Formula; Space group; System; Functional; Remark; Formation energy per atom [eV/atom]
HfSi₄TaZr₂; Pmmm; -; r²SCAN; doubtful: it includes the strain energy of another functional's geometry; -0.43
Sc5In2N7; I4/mmm; -; PET-OMat-S (machine-learned potential); -; -1.30
CdCr₆Mg₃Pt₅; R3m; -; GGA-PBE; -; 0.08
Hf₂Se₆V; P-3m1; -; PET-OMat-S (machine-learned potential); doubtful: it includes the strain energy of another functional's geometry; -1.07
HgSe₄Zn₃; R3m; -; PET-OMAD-S (machine-learned potential); -; -0.53
CuAu-ordered Ga2PAs; P-4m2; -; rSCAN; doubtful: it includes the strain energy of another functional's geometry; -0.48
Al2SnO5; Cmcm; -; GGA-PBEsol; -; -2.51
Se₃TeZn₄; P3m1; -; r²SCAN; doubtful: it includes the strain energy of another functional's geometry; -0.75
cubic rubidium germanium iodide; -; -; PET-OMAD-S (machine-learned potential); -; -0.92
Al₇AsP₆; R3m; -; PET-MAD-S 1.6 (machine-learned potential); -; -0.72
AlBaGe; P-6m2; -; r²SCAN; -; -0.57
nickel monoxide; -; 2D form; GGA-PBE; -; -0.44
CGdPt₂; P6₂22; -; PBE+U; -; -0.47
GeO₂Zn; P4/nmm; -; MACE-MPA-0 (machine-learned potential); doubtful: it includes the strain energy of another functional's geometry; -1.16
WRe3; Pmma; -; GGA-PBEsol; -; 0.22
BiLiO₆Te; Imma; -; GGA-PBEsol; -; -1.05
CuAl5; P-3m1; -; PET-MAD-S 1.6 (machine-learned potential); -; 0.01
Al₄AsPSb₂; P-42m; -; PBE+D3(BJ); doubtful: it includes the strain energy of another functional's geometry; -0.24
cubic Na3SbSe4; I-43m; -; r²SCAN; -; -0.89
AlGaIn₂O₆; Cm; -; SevenNet-l3i5 (machine-learned potential); -; -1.87
SnSiO4; Imm2; -; MACE-MPA-0+D3(BJ) (machine-learned potential); -; -2.18
C₃GeSn₄; P-43m; -; GGA-PBE; doubtful: it includes the strain energy of another functional's geometry; 0.79
AlO₆Sc₃; Cm; -; SevenNet-0 (machine-learned potential); -; -3.35
AlN₄Y₃; R-3m; -; PBE+SOC; doubtful: it includes the strain energy of another functional's geometry; -1.45